{"formula": "VZr7N8", "sg": "#164", "xc": "PBEsol", "cell volume per atom [A^3/atom]": 11.9}
{"formula": "Zr2SiPb", "sg": "Pmn21", "case": "-2% uniaxial strain along [010]", "xc": "PBEsol", "a-axis lattice constant [angstrom]": 3.996, "cell length b [angstrom]": 7.256, "c-axis lattice parameter [angstrom]": 5.673, "mass density [g/cm^3]": 8.435, "average nearest-neighbor distance [angstrom]": 2.747, "d_min(Si–first shell) [angstrom]": 2.707}